Simulation summary

Q: What does PW6B95-D3(BJ)//ωB97X-D3(BJ) give for the gas-phase ligand-exchange reaction Mo(CH2CHCH2)4 + AlH3 → MoH(CH2CHCH2)3 + AlH2(CH2CHCH2) (remark: not checked against measurements)?
A: The heat of reaction ΔH at 298 K is 25.0 kJ mol⁻¹.

Q: What does PW6B95-D3(BJ)//ωB97X-D3(BJ) give for the gas-phase oxidative addition RhH(CO)3 + HF → RhH2F(CO)3 (remark: the same calculation in ωB97M-V missed its lab check on transition metals' reaction enthalpies)?
A: The heat of reaction ΔH at 298 K is 63.0 kJ mol⁻¹.